Computed values

r2SCAN+rVV10 gives the reaction Si(SiH3)4(g) + H* → Si(SiH3)3* + SiH4(g) (exchange with a surface group; the two bonds swap partners) at a surface Ge atom next to Si on hydrogen-passivated silicon (001) surface with 2×1 periodicity (2.36 nm² cell) a length of the new Si-Ge bond in the product of 2.40 Å.
r2SCAN+rVV10 predicts that the reaction SiCl4(g) → SiCl3* + Cl* (dissociative adsorption) at the two atoms of one dimer (bare Ge and bare Ge) on otherwise Cl-terminated Ge(001)-(2×1) (2.56 nm² cell) has a length of the new Si-Ge bond in the product of 2.39 Å and a length of the new Cl-Ge bond in the product of 2.16 Å.